Calculated properties

Within PET-OMat-S (machine-learned potential), Ga2InAsSb2 [Imm2] is found to have a formation energy per atom of -0.18 eV atom⁻¹. C15 HfZn2 [Fd-3m] was studied in PBEsol, where its formation energy per atom equals -0.24 eV atom⁻¹. monoclinic In3AlO6 [No. 8] was studied in PBE, where its formation energy per atom equals -1.83 eV atom⁻¹. Within SevenNet-l3i5 (machine-learned potential), hexagonal AgIn4 [No. 187] is found to have a formation energy per atom of 0.00 eV atom⁻¹. Within PBE, orthorhombic BaSrHfZrO6 [No. 47] is found to have a formation energy per atom of -3.34 eV atom⁻¹. BaLiTeF [P4/nmm] was studied in r2SCAN (remark: doubtful: it includes the strain energy of another functional's geometry), where its formation energy per atom equals -2.56 eV atom⁻¹. Within PBE, cubic Ti4CoNi [No. 216] is found to have a formation energy per atom of -0.29 eV atom⁻¹. Within r2SCAN, orthorhombic OsRh3B8 [No. 38] is found to have a formation energy per atom of -0.14 eV atom⁻¹. orthorhombic HfVO4 [No. 18] was studied in PBEsol, where its formation energy per atom equals -3.00 eV atom⁻¹. Within optB88-vdW, trigonal WRe3Se5Te3 [No. 156] (remark: doubtful: it includes the strain energy of another functional's geometry) is found to have a formation energy per atom of -0.04 eV atom⁻¹. Within LDA, trigonal Ge2Ga2S5 [No. 164] is found to have a formation energy per atom of -0.53 eV atom⁻¹. monoclinic MnFe2 [No. 12] was studied in SCAN (remark: doubtful: it includes the strain energy of another functional's geometry), where its formation energy per atom equals 0.14 eV atom⁻¹. Within r²SCAN+D3(BJ)-ATM+SOC, hexagonal Sn3MoS8 [No. 187] is found to have a formation energy per atom of -0.39 eV atom⁻¹. rhombohedral SnHgSeTe [No. 160] was studied in PET-OMAD-S (machine-learned potential), where its formation energy per atom equals -0.24 eV atom⁻¹. Within PBEsol, monoclinic Hf2Ti2Si3Ge [No. 6] is found to have a formation energy per atom of -0.80 eV atom⁻¹. TiFe15Al4 [P4/mmm] was studied in PBE, where its formation energy per atom equals -0.18 eV atom⁻¹. Na2S3 [Cmc21] was studied in PET-OMat-S (machine-learned potential), where its formation energy per atom equals -0.67 eV atom⁻¹. Experiment gives Na2S3 (phase not stated) a formation enthalpy of -103.4 kcal/mol (298 K). HfSnS3Se [P3m1] was studied in PET-OMat-S+D3(BJ) (machine-learned potential), where its formation energy per atom equals -1.03 eV atom⁻¹. AgLaTe2 [R-3m] was studied in SevenNet-0 (machine-learned potential), where its formation energy per atom equals -0.97 eV atom⁻¹. Within LDA, W2Nb2Se7Te [Pm] (remark: doubtful: it includes the strain energy of another functional's geometry) is found to have a formation energy per atom of -0.68 eV atom⁻¹. KSc2AgTe4 [P2/m] was studied in PBEsol, where its formation energy per atom equals -0.94 eV atom⁻¹. Within r²SCAN+rVV10, orthorhombic Ta2Se5 [No. 65] (remark: doubtful: it includes the strain energy of another functional's geometry) is found to have a formation energy per atom of -0.44 eV atom⁻¹. cubic dinickel silicide [No. 225] was studied in r2SCAN, where its formation energy per atom equals -0.39 eV atom⁻¹. Experiment gives Ni2Si (δ, orthorhombic, Pnma) a formation enthalpy of -0.486 eV/atom. cubic copper(II) selenide [No. 216] was studied in LDA (remark: doubtful: it includes the strain energy of another functional's geometry), where its formation energy per atom equals -0.10 eV atom⁻¹. Experiment gives CuSe (P63/mmc) a formation enthalpy of -39.5 kJ/mol (298 K).